compound	symmetry	case	functional	remark	result	experiment
InO(OH)	Cmc21	-	r2SCAN	-	density ρ 5.46 g/cc; decomposition energy ΔEd (compound minus competing phases) 20 meV atom⁻¹; cohesive energy (E_coh) 4.16 eV per atom	InO(OH) (Pmn21): density = 6.25 g/cm³ (X-ray density)
Tl2SnO3	Pnma	-	r2SCAN+rVV10	-	dn_avg/dP 29.23 10⁻³ per GPa; stress-optical constant C_max 36.88 per TPa; maximum M2 (longitudinal acoustic mode) 122.14 10⁻¹⁵ s³/kg; Brillouin figure (n⁷p²/ρv)_max 2194 10⁻⁹ m² s/kg	-
Ga2GeO5	C2/m	-	r2SCAN	-	εs 9.1	-
Ti2AlB2	P-6m2	compare: mixture	LDA	-	LDA equilibrium volume 11.55 Å³/atom; energy of formation ΔEf (DFT-LDA) -0.829 eV per atom	-
Te7O12F4	P1	-	r2SCAN+rVV10	-	lowest zone-centre optical mode frequency 33 cm^-1; ω_max(Γ) with LO–TO splitting 843 cm^-1; minimum eigenvalue of the static dielectric tensor 9.86	-
AcCu2Ag3	P6/mmm	-	r2SCAN	-	mean atomic volume 19.7 Å³/atom	-
NaLi2AsS4	Pna21	-	r2SCAN	-	mean atomic volume 23.1 Å³/atom	-
KInSiTe4	I-4	-	r2SCAN	-	total magnetic moment per atom 0.00 μB/atom	-
MgAg8Sb	P4/m	-	r2SCAN	-	ΔEf -0.03 eV per atom	-
RhAsS	Pmn21	-	r2SCAN	-	mean atomic volume 16.8 Å³/atom	-
Bi2InS4Cl	C2/m	-	r2SCAN	-	computed Eg 2.05 eV	-
TlNi2S3	R-3m	-	r2SCAN	without LO-TO splitting	highest optical phonon frequency at Γ 378 cm^-1	-
NaAlTe2	Pna21	-	r2SCAN+rVV10	-	mean atomic volume 31.5 Å³/atom	-
Na2SrO2	P-3m1	-	HSE06	-	computed Eg 4.34 eV	-
Ba2MoO4	I4/mmm	-	r2SCAN	-	total magnetic moment per atom 0.00 μB/atom	-
Y2AsTe3	P-4m2	-	r2SCAN+rVV10	-	total magnetic moment per atom 0.00 μB/atom	-
Y2GeBr2	R-3m	-	r2SCAN+D4	-	electron density-of-states effective mass 2.98 m_0; smallest vertical gap to the next band up among states near the conduction band edge 2.24 eV; m*e along the lightest axis 0.26 m_0; splitting between the lowest and next conduction bands at the conduction band minimum 2.49 eV; valence-band DOS effective mass 2.58 m_0; minimum VB1–VB2 splitting over states near the VBM 0.00 eV	-
LiBeP	P4/nmm	-	a calculation of effective masses (r2SCAN on HSE06's structure, without spin-orbit coupling)	-	average effective mass of holes 0.39 m_0; electron density-of-states effective mass 0.43 m_0; m*e along the lightest axis 0.24 m_0; maximum directional electron effective mass 1.40 m_0; splitting between the lowest and next conduction bands at the conduction band minimum 1.44 eV; valence-band DOS effective mass 2.14 m_0	-
α-Hg3S2Cl2	-	-	r2SCAN+rVV10	-	average electron effective mass 0.37 m_0	-
Li2HfF6	P-31m	-	r2SCAN, of the electrons alone, at long wavelengths	-	optical refractive index 1.493; Δn 0.007	-
NaLi2LaAs2	P-3m1	-	an independent-particle absorption spectrum (r2SCAN, shifted to G0W0's gap)	-	polarization anisotropy of the absorption onset 0.02 eV; theoretical maximum solar cell efficiency for a film 500 nm thick 13.9 %; absorption coefficient at 1064 nm 0.00 per μm; birefringence value (Δn) at λ = 1064 nm 0.022; refractive index at a wavelength of 1064 nm 3.19; computed energy of the absorption threshold above the fundamental gap 0.71 eV	-
Ba3CTe	P4/mbm	-	r2SCAN+rVV10	-	mean atomic volume 35.1 Å³/atom	-
CeLuCo4	F-43m	-	r2SCAN	-	maximum on-site magnetic moment 1.32 μ_B; spontaneous magnetization 0.39 T; absolute spin polarisation at the Fermi level 42 %	-
Heusler MgNi2In	-	-	phonons alone in r2SCAN, at 300 K	-	electron MFP at 300 K from r²SCAN 15.4 nm	-